Simulation summary

Mn1 Ti1 W2 (P4/nmm, no. 129), (001) in-plane biaxial strain of +2.4% by r2SCAN (remark: doubtful: two programs disagree under PBEsol) => Im(ñ) at 589 nm 3.487
V2In (Cmcm) by PBEsol (remark: doubtful: two programs disagree under PBEsol) => Im(ñ) at 589 nm 3.587
Al2 Mo3 (P4/mbm, no. 127) by r2SCAN (remark: doubtful: two programs disagree under PBEsol) => Im(ñ) at 589 nm 2.243, Im(ñ) at 193 nm 1.872
Cd1 Hg3 Mg1 Se5 (Imm2, no. 44), 3 GPa by B3LYP (remark: doubtful) => Im(ñ) at 589 nm 0.488
As4 S3 Se2 (C2/c, no. 15), uniaxially strained by -2.4% along [100] by r2SCAN+D3(BJ) (remark: doubtful) => Im(ñ) at 589 nm 0.909
W3MoO12 (I4mm), +2.4% uniaxial strain along [100] by TASK (remark: doubtful) => Im(ñ) at 589 nm 0.274
Ag2 Hg1 S2 Se2 Sn1 (Cm, no. 8) by r2SCAN+D3(BJ) (remark: doubtful) => Im(ñ) at 589 nm 0.826
C5 Mo2 Si2 W1 (P3m1, no. 156) by PBEsol (remark: doubtful: two programs disagree under PBEsol) => Im(ñ) at 589 nm 1.876
Lu3 Sb4 Sc1 (Pm3̄m, no. 221) by LDA (remark: doubtful) => Im(ñ) at 589 nm 2.150
Ga3 In1 P1 Sb3 (Amm2, no. 38), (100) in-plane biaxial strain of +1.5% by HSE06 (remark: doubtful) => Im(ñ) at 589 nm 0.977
Al1 Cr1 Fe1 Ru1 (F4̄3m, no. 216) by PBEsol (remark: doubtful: two programs disagree under PBEsol) => Im(ñ) at 589 nm 4.900, Im(ñ) at 193 nm 1.822
ZnGeP2 (Fdd2) by PBEsol (remark: doubtful: two programs disagree under PBEsol) => Im(ñ) at 589 nm 0.993
Cd1 Hg1 Te4 Tl4 (P2/m, no. 10) by LDA (remark: doubtful) => Im(ñ) at 589 nm 2.514
Ti2SnMoS8 (Pmm2), on the lattice of Ti2VMoS8 by rev-vdW-DF2 (remark: doubtful) => Im(ñ) at 589 nm 1.559
Tl4CdHgSi2Te8 (P-42m) by SCAN (remark: doubtful) => Im(ñ) at 589 nm 0.904
Bi3SbSe2Te4 (Pm) by LDA (remark: doubtful) => Im(ñ) at 589 nm 4.961
Cd1 Hg1 Se8 Si2 Tl4 (P4̄2m, no. 111) by GW (G0W0 from r2SCAN) (remark: doubtful) => Im(ñ) at 589 nm 0.025
C1 O2 (R3̄m, no. 166), 0.5 GPa by DD-PBE0 => Im(ñ) at 589 nm 0.000, Im(ñ) at 193 nm 0.000
Ru2PO5 (I41/amd), on the lattice of Fe2PO5 by PBEsol => Im(ñ) at 589 nm 1.743, n(193 nm) 2.561, Im(ñ) at 193 nm 1.247
Bi1 Cu6 Sb1 Sn2 (P6̄m2, no. 187) by r2SCAN (remark: doubtful) => Im(ñ) at 589 nm 4.534
Cd1 Pb3 Se4 (I4/mmm, no. 139) by evGW@r2SCAN (remark: doubtful) => Im(ñ) at 589 nm 1.027
Ag1 Hf3 Mn2 (P4/mmm, no. 123), 15 GPa by PBEsol (remark: doubtful: two programs disagree under PBEsol) => Im(ñ) at 589 nm 3.262, n(193 nm) 1.674, Im(ñ) at 193 nm 2.509
Al2 As3 In4 Sb3 (P4̄m2, no. 115), (001) in-plane biaxial strain of -1.2% by PBEsol (remark: doubtful) => Im(ñ) at 589 nm 1.234
As1 Ga3 In1 Sb3 (Amm2, no. 38) by r2SCAN (remark: doubtful) => Im(ñ) at 589 nm 1.390
C6 Hf5 V1 (C2/m, no. 12) by PBEsol (remark: doubtful: two programs disagree under PBEsol) => Im(ñ) at 589 nm 2.404, Im(ñ) at 193 nm 1.963
C2 Si5 Sn1 (Pmm2, no. 25), strained +5.4% in shear between [010] and [100] by r2SCAN (remark: doubtful) => Im(ñ) at 589 nm 3.665
Al7 N2 P5 (I4̄m2, no. 119), in the Ga₇N₂P₅ lattice by r2SCAN (remark: doubtful) => Im(ñ) at 589 nm 0.093
Hg3 Pb1 S2 Se2 (Cmm2, no. 35) by PBEsol (remark: doubtful: two programs disagree under PBEsol) => Im(ñ) at 589 nm 1.284
Br1 I6 Rb1 (C2/m, no. 12), in the CsBrI₆ lattice by PBEsol (remark: doubtful) => Im(ñ) at 589 nm 2.075
Ag1 Au1 Pd4 Sn2 (P4/nmm, no. 129) by PBEsol => Im(ñ) at 589 nm 2.359, Im(ñ) at 193 nm 1.828
Cd1 Li4 N2 (C2/m, no. 12), (0001) in-plane biaxial strain of -1.2% by r2SCAN (remark: doubtful) => Im(ñ) at 589 nm 0.283
Ag2 Bi2 O4 Se2 Zr1 (I4/mmm, no. 139), (001) in-plane biaxial strain of +0.75% by r2SCAN (remark: doubtful) => Im(ñ) at 589 nm 0.928